compound; case; functional; remark; C_Q(¹⁷O) [MHz]; η (EFG)
InGaZnO4 quenched into the amorphous state at 3 K ps⁻¹; "O atom (bonded to 2 In and 1 Ga; to 2 In, 1 Ga and 1 Zn without the defect; 2.69 Å from the defect) at an O vacancy holding one H (charge +1; as H on metal; the missing O was bonded to 3 In; nearest metals In at 1.9 Å, In at 2.2 Å, In at 2.3 Å, Ga at 2.9 Å and Ga at 3.5 Å)"; r2SCAN meta-GGA; "such values missed their lab check; a learned potential made the glass"; 3.98; 0.34